Task: estimate the r2SCAN ΔSCF on r2SCAN+rVV10 geometries result for an O atom (in C4H10AlO; bonded to C and Al, and to Al of the surface) of the adsorbed product of the step AlMe2(OiPr) → AlMe(OiPr)* + Me* on bare Al(111) surface (at a coverage of 0.91/nm²) (remark: not checked against measurements; the product may have lower forms).
Answer: core-level O 1s binding-energy shift (relative to O bonded to C and Al in gaseous AlMe2(OiPr), after adding the adsorbate-free surface's work function) -0.50 eV, initial-state part of the O 1s shift (relative to O bonded to C and Al in gaseous AlMe2(OiPr), after adding the adsorbate-free surface's work function) 1.95 eV and final-state (screening) part of the O 1s shift (relative to O bonded to C and Al in gaseous AlMe2(OiPr), after adding the adsorbate-free surface's work function) -2.45 eV

Task: estimate the DD-r2SCAN result for Tc on Cd's site in zinc-blende CdTe [F-43m] (net spin 4 μB at charge +1 and 5 μB at charge 0) (remark: the spin is unsure).
Answer: mass-weighted structural difference ΔQ = (Σ m_i ΔR_i²)^½ between charge states +1 and 0 6.14 amu^½ Å and max. atomic displacement, +1/0 0.18 angstrom

Q: What does DFT (PBEsol) give for a defect pair of substitutional indium and a lattice vacancy in Pt (platinum) [Fm3̄m] (in the lowest-energy configuration along its migration path) (remark: this method missed its lab check)?
A: The relaxation volume is -3.0 Å3.

Task: estimate the r2SCAN molecular dynamics result for one impact of a neutral 35 eV Ar atom on GaN(0001) with three Cl for every four top Ga atoms (impinging along the normal 0.1 Å from the top atom (Cl), path 0.13 Å from Cl raised 2.1 Å above the top and 0.40 Å from Ga at the top, 0 K substrate, depth positive below the host's top atom, negative above) (remark: one trajectory, not a mean).
Answer: distance of the incident particle from the nearest target atom 1 fs into the simulation 3.67 angstrom, distance of the incident particle from the nearest target atom 6 fs into the simulation 3.02 angstrom, distance of the incident particle from the nearest target atom 11 fs into the simulation 2.38 angstrom, distance of the incident particle from the nearest target atom 16.3 fs into the simulation 1.78 angstrom, distance of the incident particle from the nearest target atom 21.5 fs into the simulation 1.48 angstrom and distance of the incident particle from the nearest target atom 26.1 fs into the simulation 1.67 angstrom